Calculated properties

Compound; Symmetry; System; Method; Remark; Result; measured
C14 Laves phase Na₂Ba; P6₃/mmc; Nᵢ⁰, 36-atom cell, Ba-rich; SG4; doubtful: it includes the strain energy of another functional's geometry; formation energy -0.18 eV; -
Cu9Zn2Ge; P4/mmm; neutral B interstitial, 48-atom cell, from the pure elements; r2SCAN+SOC; doubtful: it includes the strain energy of another functional's geometry; formation energy 2.27 eV; -
ordered Hf₀.₂Ti₀.₈Se₁.₆Te₀.₄; P-3m1; Hᵢ⁰, 45-atom cell; r2SCAN+SOC; -; density of states within about 0.4 eV of the Fermi energy 0.389 states/eV per atom; -
NbSe₂; P6₃/mmc; -; GFN1-xTB (tight binding); doubtful: the cell's symmetry or starting geometry may have kept it from a lower structure; density of states within about 0.4 eV of the Fermi energy 1.003 states/eV per atom; -
Ta₄Pd; P-1; -; EAM (force field); -; "Voigt–Reuss–Hill shear modulus 60.01 GPa; Young's modulus E in the Hill approximation 161.7 GPa; elastic constant C11 256.8 GPa; elastic constant C12 123.7 GPa; elastic constant C13 151.3 GPa; elastic constant C33 222.5 GPa"; -
Hg₄Zn₂Se₃Te₃; P3m1; -; DFT-r2SCAN; -; "cell length a 4.391 Å; cell length c 21.68 Å"; -
Y6AsBi2Sb3; C2; -; DFT-r2SCAN; -; volume per atom 29.6 Å^3/atom; -
Sb₆S₄Se₂Te₃; Cm; -; HSE12s; -; computed energy gap 0.62 eV; -
Zr₂Mo₂C₃ (11-20); R3m; 4.7 Å film; r2SCAN+SOC; -; workfunction 3.34 eV; -
SrCa3Zn8; P3m1; neutral Sr-on-Ca antisite (next to 3 Ca, 1 Sr and 12 Zn), 36-atom cell; DFT-r2SCAN; -; "average outward breathing displacement of the defect's nearest neighbours 0.043 Å; largest atomic shift in the host crystal 0.087 Å"; -
Ruddlesden-Popper Ba2ZrO4; I4/mmm; (100) surface, 8.3 Å film; DFT-PBEsol; -; electron affinity χ 1.00 eV; -
InGa2Te3; Cm; -; r2SCAN+rVV10; -; hole effective mass (harmonic mean over directions) 0.318 m_0; -
MgC2; P42/mnm; (100) surface, 7.8 Å film; DFT-r2SCAN; -; surface energy per unit area 1.16 J/m^2; -
SnSeTe; C2/m; -; DFT (LDA); -; density of states within about 0.2 eV of the Fermi energy 0.457 states/eV per atom; -
Cu₂RhTi₂Al; I4/mmm; -; DFT-PBEsol; -; volume per atom 13.7 Å^3/atom; -
TiO₂-II (110); Pbcn; 10.5 Å film; r2SCAN+rVV10; -; electron affinity χ 4.58 eV; TiO2 (phase not stated): electron affinity 4.8 eV (single crystal, (110) face, derived from measured work function minus bulk Fermi level depth, UPS and conductivity)
Ru4Rh3; P63/m; (0001) surface, 4.3 Å film; DFT-PBEsol; -; density of states within about 0.2 eV of the Fermi energy 1.438 states/eV per atom; -
ErHCl; R-3m; 2D sheet, 1 layer; HSE06+D3(BJ); -; computed energy gap 0.00 eV; -
RbClF (100); I4/mmm; 7.9 Å film; DFT-HSE06; -; electron affinity χ 2.18 eV; -
Mg₂PdAl (11-20); P6₃/mmc; 10.9 Å film; vdW-DF-C09; doubtful: it includes the strain energy of another functional's geometry; surface energy per unit area 1.39 J/m^2; -
BaIr2PdGa4; R-3m; (11-20) surface, 4.3 Å film; DFT-r2SCAN; -; "mean distance to the closest neighbouring atom 2.582 Å; slab thickness d between the centres of the outermost atoms 2.994 Å; separation of the closest pair of atoms 2.391 Å"; -
ordered Cd₀.₄Hg₀.₄Zn₀.₂S (100); I-4m2; 6.1 Å film; DFT (LDA); -; computed E_g^dir 1.571 eV; -
Ag₂HgGeS₃Te; Cm; -; DFT-PBEsol; -; lowest optical phonon frequency at Γ (imaginary shown as negative) 21.63 1/cm; -
CaAu₂AgAl₂; P-3m1; -; DFT-PBEsol; -; lowest optical phonon frequency at Γ (imaginary shown as negative) 68.14 1/cm; -
PtAg₈; I4/mmm; -; PET-OMAD-S (machine-learned potential); -; volume per atom 16.4 Å^3/atom; -
KBiTe₂ (10-10); R-3m; 3.9 Å film; DFT-r2SCAN; -; "mean distance to the closest neighbouring atom 3.080 Å; slab thickness d between the centres of the outermost atoms 5.784 Å; separation of the closest pair of atoms 2.766 Å"; -
ordered Mg₀.₂₅Hg₀.₇₅Se₀.₅Te₀.₅; Pmm2; Cuᵢ⁰, 32-atom cell, from the pure elements; DFT-HSE06; doubtful: it includes the strain energy of another functional's geometry; formation energy 1.25 eV; -
Ta3W2Mo2; P-1; -; DFT-r2SCAN; -; "cell length a 2.816 Å; unit cell dimension b 6.942 Å; cell length c 6.946 Å; ρ_calc 15.77 g/cc; mean distance to the closest neighbouring atom 2.725 Å; separation of the closest pair of atoms 2.704 Å"; -
CaCo₂BP (100); I4mm; 3.6 Å film; DFT-HSE06; -; density of states within about 0.2 eV of the Fermi energy 0.524 states/eV per atom; -
VSnO4; I41md; -; PBEsol+DMFT; -; "maximum PM-phase persistent d-shell moment 0.998 Bohr magnetons; largest equal-time local magnetic moment of any d shell 1.527 Bohr magnetons"; -
Zr3TaN4; R-3m; neutral N vacancy (next to 6 Zr), 32-atom cell; DFT-PBEsol; -; density of states within about 0.4 eV of the Fermi energy 0.354 states/eV per atom; -
ordered W₀.₂₅Mo₀.₇₅S₁.₅Se₀.₅; Imm2; -; evGW@r2SCAN; -; "computed max. energy gap near E_F 1.272 eV; computed HOMO-LUMO gap 1.272 eV"; -